Calculated properties

| crystal | space group | functional | volume [Å³ per atom] |
|---|---|---|---|
| rhombohedral Pb<sub>5</sub>Mg<sub>2</sub>Se<sub>2</sub>Te<sub>5</sub> | No. 160 | PBEsol | 29.7 |